{"compound": "zircon (ZrSiO₄)", "system": "(100) surface", "method": "the study of adsorption in HSE06+D4 (starting from r2SCAN's structures)", "energy of adsorption of H₂O from the D4-corrected HSE06 hybrid functional [eV]": -1.06}
{"compound": "corundum-type dirhodium trioxide(0001) surface", "system": "slab: large", "method": "the study of adsorption in HSE06+D4 (starting from r2SCAN's structures)", "energy of adsorption of H₂O from the D4-corrected HSE06 hybrid functional [eV]": -1.04, "energy of adsorption of NH₃ from the D4-corrected HSE06 hybrid functional [eV]": -1.40, "adsorption energy of H₂O relative to that of NH₃ at the HSE06-D4 level [eV]": 0.36}
{"compound": "nickelous oxide (NiO)", "space_group": "Fm3̄m", "system": "(100) surface, slab: large", "method": "the study of adsorption in HSE06+D4 (starting from r2SCAN's structures)", "energy of adsorption of H₂O from the D4-corrected HSE06 hybrid functional [eV]": -0.61, "energy of adsorption of NH₃ from the D4-corrected HSE06 hybrid functional [eV]": -0.80, "adsorption energy of H₂O relative to that of NH₃ at the HSE06-D4 level [eV]": 0.19}
{"compound": "scheelite hafnium germanate(001) surface", "method": "the study of adsorption in HSE06+D4 (starting from r2SCAN's structures)", "energy of adsorption of H₂O from the D4-corrected HSE06 hybrid functional [eV]": -1.01, "energy of adsorption of NH₃ from the D4-corrected HSE06 hybrid functional [eV]": -1.15, "adsorption energy of H₂O relative to that of NH₃ at the HSE06-D4 level [eV]": 0.14}